Simulation summary

crystal	symmetry	case	functional	remark	result
gas-phase formation of InClF2 and SiCl3F from InF3 and SiCl4 via ligand exchange	-	-	PW6B95-D3(BJ)//ωB97X-D3(BJ)	not checked against measurements; part of the path wasn't followed, so the barrier may be higher	ΔH‡(298 K) from separated reactants on the singlet surface -25.7 kJ mol⁻¹
alpha-Al2O3	R-3c	interstitial Co, charge 0, spin 1/2, about C1 symmetry, nucleus: Al with 5 O at 1.83 to 1.99 Å, 2.38 Å from the atom with the most spin	DD-PBE0 on HSE06 geometries	this charge is never the stable one; the isotropic part lacks core polarization	isotropic ²⁷Al HFCC -34.6 MHz; ²⁷Al dipolar hyperfine coupling b (A_∥ = a_iso + 2b) -0.66 MHz
the reaction SiH2I2* → SiH2I* + I* on Si-terminated tetragonal WSi2(112) precovered with 9.6 CO per nm²	-	1.24 nm² cell	rev-vdW-DF2	this method missed its lab check on clean surfaces' barriers; the surface itself rearranges; the layer rearranges into a lower form than its reference; an adsorbed state may be short-lived; the layer has a lower arrangement that the search missed; the barrier may be too high, as the path starts above the reactants' lowest state; counts from the reactant's rearranged layer; the top may be too high, as its layer is in a higher form than the reactant's; the search may have missed a lower arrangement of the layer; may include a further rebuilding of the surface; the layer is metastable; only an estimate, as no saddle converged	forward activation barrier from the adsorbed reactant 1.93 eV; reverse activation energy relative to the separately adsorbed products 3.51 eV
O_i point defect near the interface of a-HfO2 on a-In2O3	-	1.7 Å into the amorphous HfO2 from interface 2, bonded to 2 In + 1 O at charge +2, bonded to 2 Hf + 1 In at charge -2	DFT-HSE06	one site in one model; its depth differs with its charge; this method missed its lab check	isotropic part of the 17O hyperfine tensor at the atom with the largest spin, charge state +1 -54.0 MHz
BuSH adsorbed on bare monoclinic ZrO2(-111)	-	coverage 0.75 per nm², intact	RPBE-D3//r2SCAN+rVV10	not checked against measurements; at best metastable, as a reacted form is lower in r2SCAN+rVV10	adsorption energy E_ads (negative = exothermic) -1.10 eV
Si(111) covered with hydrogen except at the reacting site	-	band of the Si-H stretch of SiH bonded to three Si (2 modes per cell) beside the reacting site before the step SiHCl3(g) → SiHCl2* + Cl* (at two neighbouring top atoms (bare Si and bare Si)), 1.2 nm² cell	DFT-PBEsol	-	mean length of the bonds involved in the stretch 1.508 Å
gaseous IrHCl3I	-	-	ωB97X-D3(BJ)	-	dipole moment μ 3.30 D
MgO2Zn	Pmc2_1, No. 26	Li replacing Mg (Li_Mg), an ordered alloy	DD-RSH-CAM	this method missed its lab check on levels	zero-phonon energy for electron capture at a centre of charge 0 3.31 eV; lattice reorganization energy λ (e⁻ capture, initial q = 0) 1.37 eV; average phonon energy for electron capture in charge state 0 50 meV; lower bound on the HR factor for electron capture at charge 0 27.3; classical energy barrier to non-radiative electron capture by the defect in charge state 0 0.69 eV; peak emission energy E_em for electron capture at charge 0 (if radiative) 1.94 eV
Ge vacancy near the interface in a HfO2/SiO2/Si0.75Ge0.25(001) stack, Si0.75Ge0.25 strained to Si	-	7.3 Å into the Si0.75Ge0.25 from interface 4, the lower (001) face of Si0.75Ge0.25 against SiO2, at a site bonded to 1 Ge + 3 Si	TASK	one site in one model; one charge is only metastable; a nearby site is lower; a lower state of another sort isn't counted; not converged with the cell's size; the same calculation in HSE06 missed its lab check	trap energy E_T − E_V for the +2/+1 transition, with respect to the Si0.75Ge0.25 valence band -0.58 eV
otherwise H-terminated C(111) diamond surface	-	reaction F* + H* → HF(g) (recombinative desorption) at two neighbouring top atoms (C-F and C-H), 0.88 nm² cell	rev-vdW-DF2//r2SCAN+rVV10	not checked against measurements; a structure isn't fully relaxed	ΔE_rxn (to separated products) 3.64 eV
cubic O3Y2	Ia-3, No. 206	O–H defect pair (O_i–H_i), charge +1, C1 symmetry, local vibrational mode: the 2nd highest of 4, a bend or wag of H across its bond to O	HSE06 at r2SCAN's lattice	the structure may be metastable in r2SCAN	harmonic frequency 972 1/cm
4H-CSi	P6_3mc, No. 186	Si–Si defect pair (Si_C–Si_C), 4H polytype, charge +2, Cs symmetry, local vibrational mode: the 3rd highest of 3, in a phonon gap	RPBE at r2SCAN's lattice	its lab check passed, but had no case like this	harmonic frequency 641 1/cm
amorphous indium zinc oxide with an atomic In:Zn ratio of 1:5	-	In atom (bonded to 6 O; to 5 O without the defect; 3.19 Å from the defect) at interstitial H (charge -1; as a hydroxyl; nearest metals Zn at 2.4 Å, Zn at 2.4 Å, Zn at 2.6 Å, Zn at 2.8 Å and In at 2.9 Å)	DFT-r2SCAN	such values missed their lab check, which had only other elements; a learned potential made the glass; it may ionize in a larger cell; metals trap two of the electrons, and in HSE06 such forms are almost never as stable as charge +1; the sign means little, as η is near 1	¹¹⁵In quadrupolar coupling constant C_Q -295 MHz; quadrupole asymmetry parameter η 0.96
reaction Rh(EtCp)* → Rh* + (EtCp)* on Rh(100)	-	-	RPBE//rev-vdW-DF2	this method puts whole depositions too far uphill	energy change of the surface reaction, each species adsorbed on its own 0.20 eV
amorphous SiO2 with 4.1 OH per nm²	-	band of the O-H stretch of hydrogen-bonded OH bonded to Si (the lower in wavenumber of 2 such; 2 modes per cell) at the reacting site after the step O-H* + Si(nPr)(OMe)3 → O-Si(OMe)3* + C3H8, 1.5 nm² cell	r2SCAN+rVV10	such values missed their lab check in r2SCAN+rVV10; one small patch, and a learned potential made the glass; the product may have lower forms	lowest harmonic frequency in the band 3368 1/cm; position of the band's highest-lying mode in the harmonic approximation 3399 1/cm
the reaction CH3CH2I* → C2H5* + I* on Ir(111) precovered with 7.8 CO per nm²	-	1.03 nm² cell	r2SCAN+rVV10//rev-vdW-DF2	the same calculation in rev-vdW-DF2 missed its lab check on clean surfaces' barriers; the barrier may be too high, as the path starts above the reactants' lowest state; the layer rearranges into a higher form than its reference, and a lower one may exist; any barrier to entering the layer is left out; further bonds break past the saddle	E_TS relative to the gas-phase reactant -0.30 eV
Pt(CO) adsorbed on Si-terminated PtSi(011) (axes b < a < c) with 5.1 Cl per nm² adsorbed beforehand	-	1.58 nm² cell	optB88-vdW//rev-vdW-DF2	the same calculation in rev-vdW-DF2 missed its lab check on clean surfaces; the surface itself rearranges	E_form using solid Pt and CH4, H2O and H2 gases as references 1.71 eV; coverage-induced change in adsorption energy from the clean surface (positive if weaker) 0.59 eV
antiparallel bilayer of WGe2N4 sliding from AbBcBbA BaAcAaB to AbBcBbA CbBaBbC stacking	-	sites lettered from the bottom, anions in capitals	optB86b-vdW	not checked against measurements; this method probably binds layers somewhat too strongly	interlayer binding energy (in AbBcBbA BaAcAaB stacking) 28.80 meV/Å²; sliding barrier (out of AbBcBbA BaAcAaB stacking) 42.25 meV per unit cell; sliding barrier per area (out of AbBcBbA BaAcAaB stacking) 5.386 meV/Å²; sliding barrier (out of AbBcBbA CbBaBbC stacking) 1.64 meV per unit cell
β-Si3N4(0001) surface with 6.0 OH/nm² and 6.0 NH/nm²	-	reaction O-H* + InMe3 → O-InMe2* + CH4 (first ligand exchange), 1.50 nm² cell	r2SCAN+rVV10	charges from the smooth valence density	Bader atomic charge on the reacting O centre at the saddle point -1.50 e; Bader atomic charge on the reacting H centre at the saddle point 0.53 e; Bader atomic charge on the reacting In centre at the saddle point 1.29 e; Bader atomic charge on the reacting C centre at the saddle point -0.44 e
BN	F-43m	Cu on B's site, charge +1, spin 3/2, about Td symmetry, nucleus: B with 4 N at 1.55 to 1.56 Å, 5.13 Å from the atom with the most spin, mean of 12 alike	DD-PBE0 on HSE06 geometries	-	a_iso(¹¹B) 0.12 MHz; ¹¹B anisotropic hyperfine constant b (A∥ = a + 2b) 0.30 MHz; e²qQ/h for ¹¹B -0.08 MHz; Voronoi spin population of the atom 0.003 electrons
clean monoclinic HfO2(001) slab	-	Al atom (bonded to 3 C, and to O of the surface) of intact adsorbed AlMe3, coverage 0.95 per nm²	r2SCAN+rVV10	the surface is metastable, as it has a lower form; at best metastable, as a reacted form is lower	length of the shortest aluminum–carbon bond 1.95 Å; longest Al–C bond length 2.14 Å; bond length between adsorbate Al and surface O 1.80 Å; perpendicular height above the outermost heavy atom of the adsorbate-free substrate 1.7 Å
zinc-blende SiGe	F-43m	B on Si's site next to a vacancy of Si, an ordered alloy, net spin 1 μB at charge -2 and 0 μB at charge -3	DFT-HSE06	the spin is unsure; the same atoms are lower as another defect; the pair isn't bound at some charges; such energies were too low in their lab check	vertical optical transition energy for electron ionization at q = -3 0.23 eV; vertical transition energy for radiative hole capture, initial charge state -3 0.87 eV
amorphous mixed oxide of indium, gallium and zinc in the atomic proportions 5:1:6	-	O atom (of a hydroxyl; neighbours In at 2.12 Å (which has 5 O), In at 2.14 Å (5 O), In at 2.63 Å (6 O); H at 0.991 Å; 0.99 Å from the defect) at interstitial H (charge +1; as a hydroxyl; nearest metals Ga at 2.6 Å, In at 2.7 Å, In at 2.8 Å, In at 2.9 Å and Zn at 3.3 Å)	DFT-r2SCAN	such values missed their lab check; a learned potential made the glass; the sign means little, as η is near 1	¹⁷O quadrupole coupling constant (C_Q) -5.63 MHz; quadrupole asymmetry parameter η 0.91
interstitial H near the interface of Hf0.5Zr0.5O2/SiO2 on Si(001)	-	0.7 Å into the amorphous SiO2 from interface 2, the first interface of SiO2 with Hf0.5Zr0.5O2, bonded to 1 O at charge +1, bonded to 1 Hf at charge -1	TASK	one site in one model; one charge is only metastable; the H stays a proton, with its electrons on the stack's own atoms; the same calculation in HSE06 missed its lab check	+1/0 CTL with respect to the VBM of Si 2.51 eV